Formula  Case  Theory  Remark  Absolute IR intensity A per cell (E-field perpendicular to the surface) [km/mol]
α-cristobalite SiO2(101) with 4.9 single silanols per nm²  band of the Si-O stretch of OH bonded to Si (mixed with the bend of OH bonded to Si; motion of the slab's own bonds; 5 modes per cell) at the reacting site before the step O-H* + Ru(EtCp)(dmpd) → O-Ru(EtCp)* + Hdmpd (dmpd = 2,4-dimethylpentadienyl), 1.6 nm² cell  r2SCAN+rVV10  not checked against measurements  370